elementary step *H₂O + *O → 2 *OH over Cu(111) by RPBE//rev-vdW-DF2 (remark: not checked against measurements) -> reaction energy at infinite separation of the adsorbed species -0.26 eV
CCC* dissociation into C2* and C* on the Al-terminated RuAl(100) surface by optB88-vdW//rev-vdW-DF2 (remark: not checked against measurements) -> reaction energy at infinite separation of the adsorbed species 0.09 eV
CH₃C(O)NCH₂(ads) → CH₃C(O)NCH(ads) + H(ads) on the Rh(111) surface by RPBE//rev-vdW-DF2 (remark: not checked against measurements) -> reaction energy at infinite separation of the adsorbed species 0.15 eV
bare Mo(110), reaction [C6H17N2Si]* + Mo(cht)(CO)3 → [C6H17N2Si]Mo(cht)(CO)2* + CO (Mo(cht)(CO)3 = tricarbonyl(cycloheptatriene)molybdenum) at a full inhibitor layer of bis(dimethylamino)dimethylsilane (bound by SiMe2(NMe2)2 → SiC6H17N2* + ½ H2; 2.0 per nm²), 1.54 nm² cell by r2SCAN+rVV10 (remark: not checked against measurements) -> reaction energy with the products still adsorbed, referenced to the separated reactants 0.76 eV, ΔE_rxn (separated reactants → separated products) 0.91 eV
the reaction SiFI3* → SiFI2* + I* on Si-terminated MnP-type RhSi(011) (axes b < a < c) by rev-vdW-DF2 (remark: not checked against measurements) -> reaction energy at infinite separation of the adsorbed species -1.62 eV
reaction Ru(cyclo[C(C(CH3)2)CHCHC(CH3)CHCH])(chd)* → Ru(chd)* + cyclo[C(C(CH3)2)CHCHC(CH3)CHCH]* on Ru(0001), chd: 1,3-cyclohexadiene by optB88-vdW//rev-vdW-DF2 (remark: this method puts whole depositions too far uphill; a bond is so stretched that an adsorbate may be little more than its pieces) -> reaction energy at infinite separation of the adsorbed species -0.98 eV
surface reaction Ta(N(CH₃)₂)(NH₂)(ads) → Ta(NH₂)(ads) + N(CH₃)₂(ads) on N-terminated ε-TaN(101̄1) by r2SCAN+rVV10//rev-vdW-DF2 (remark: this method puts whole depositions too far uphill) -> reaction energy at infinite separation of the adsorbed species 0.15 eV
the reaction CHCC* → CH* + C2* on Si-terminated C49-TiSi2(021) (axes a < c < b) by rev-vdW-DF2 (remark: not checked against measurements) -> reaction energy at infinite separation of the adsorbed species 0.15 eV
amorphous SiO2 with 4.1 OH per nm², reaction O-H* + HfI4 → O-HfI3* + HI, 1.45 nm² cell by r2SCAN+rVV10 (remark: not checked against measurements; one patch of a glass that a learned potential made; the slab has a lower form) -> reaction energy with the products still adsorbed, referenced to the separated reactants -0.90 eV, ΔE_rxn (separated reactants → separated products) -0.58 eV, energy cost of desorbing the volatile by-product 0.32 eV
phosphosilicate glass (PSG) with P:Si = 1:8 (Si₃₂P₄O₇₄ model), reaction Si-O + H2 → Si-H + H-O of one molecule with one Si-O bond, at one 1.63 Å bond picked as typical, with the attacked Si bonded to 4 O, and the leaving O to 2 Si at an angle of 130° to the bond by r2SCAN+rVV10 (remark: this method missed its lab check on reaction energies; the glass is a bond-switching model) -> net reaction energy E_rxn (reference: molecule in vacuum and empty glass matrix, negative values favorable) 1.45 eV
a-TiO₂ slab with 4.1 surface OH per nm², reaction O-H* + butanal → O-(butanal·H)*, 1.46 nm² cell by HSE06-D3(BJ)//r2SCAN+rVV10 (remark: not checked against measurements; one patch of a glass that a learned potential made) -> reaction energy with the products still adsorbed, referenced to the separated reactants -1.07 eV
the reaction RuCl2(CO)3* → RuCl2(CO)2* + CO* on Ru/Si-terminated CsCl-type RuSi(110) by r2SCAN+rVV10//rev-vdW-DF2 (remark: this method puts whole depositions too far uphill) -> reaction energy at infinite separation of the adsorbed species -0.89 eV